At the SCAN level, YLuAl2O6 (P-3m1) shows a median energy of optical excitations of 11.08 eV.
According to r²SCAN, CdZnPbO4 (P2/m) (with the lattice vectors of CdZnSnO4) has a median energy of optical excitations of 6.949 eV.
At the MS2 level, Sr2BiSbO6 (R-3) shows a median energy of optical excitations of 6.876 eV.
At the MS-PBEl level, SrCa4MgS6 (C2/m) shows a median energy of optical excitations of 7.058 eV.